## a free-standing (101) film of 8 cation layers cut from polar orthorhombic (Pca21) HfO2, polar axis c, at +1.5% biaxial strain, bare
LDA on r2SCAN+rVV10 geometries results
remark: not checked against measurements
relative energy of the identically strained bulk counterpart (unstrained monoclinic P21/c bulk taken as zero): 83.8 meV per cation

## antipolar Pbca Hf$_{0.5}$Zr$_{0.5}$O$_{2}$ (010) slab in vacuum (6 cation layers), indexed with a = 10.0 Å, b = 5.2 Å, c = 5.1 Å, alternating Hf/Zr planes, +3% in-plane biaxial strain, unpassivated
PBEsol on r2SCAN+rVV10 geometries results
remark: not checked against measurements
relative energy of the identically strained bulk counterpart (unstrained monoclinic P21/c bulk taken as zero): 120.2 meV per cation

## freestanding (111)-oriented ZrO$_{2}$ thin film 5 cation layers thick, cut from the ferroelectric orthorhombic Pca2_1 phase, biaxially strained by -1.5%, bare surfaces, polar axis [001]
one-shot HSE06 on r2SCAN+rVV10 orbitals and geometries results
remark: not checked against measurements
relative energy of the identically strained bulk counterpart (unstrained monoclinic P21/c bulk taken as zero): 78.4 meV per cation